Task: estimate the transition-state theory on r²SCAN+rVV10 (no better than guessing on published processes) result for the initial uptake of tricarbonyl(trimethylenemethane)ruthenium with no inhibitor on bare CoSi2(111), ending in a Si-Co-Si trilayer versus amorphous SiO2 with 4.1 OH per nm² (precursor at 10 Pa) (remark: this method missed its lab check on sticking probabilities; first steps on ideal surfaces, not a film's selectivity; one patch of a glass that a learned potential made; the reference surface relaxed to a lower form; the slab has a lower form; this approach missed its lab check on selectivity; uptake on CoSi2(111) may be too high).
Answer: decades of uptake selectivity, CoSi₂(111) over SiO₂, at 150 °C 7.6